First-principles data

Compound, Space group, Case, Theory, Unit-cell edge length a [Å], c-axis lattice parameter [Å], Mass density [g/cm³], Mean NN distance [Å], d_min(Sb–first shell) [Å], Maximum distance from Sb to its first-shell neighbors [Å]
GeBiSb3Te7, "P3m1, No. 156", -3.6% (0001) biaxial strain, rev-vdW-DF2, 4.171, 24.73, 6.864, 3.006, 2.989, 3.171